First-principles data

When monoclinic SnGeSSe (Pm) ((001)-plane biaxial strain: +3%) is calculated with r²SCAN+rVV10, the longest center-to-vertex distance in the S coordination polyhedron is 2.654 angstrom and the out-of-plane strain ε⊥ for the (001) orientation is -1.821 %.